| Crystal | Case | Theory | Remark | Mean Rh–Rh back-bond ICOHP before modification (intact bonds, lifted surface Rh bonded to 6 added F) [eV] | Post-modification mean ICOHP of intact back-bonds to Rh, for lifted surface Rh bonded to 6 added F [eV] |
|---|---|---|---|---|---|
| initially bare Rh(100), after adsorbing 27.9 F per nm² | 1.15 nm² cell | r2SCAN+rVV10 | a rebuilt layer, which a real surface needn't reach; from a provisional projection; its electronic state is in doubt; r2SCAN+rVV10's magnetism here may be an artefact | -1.44 | -0.09 |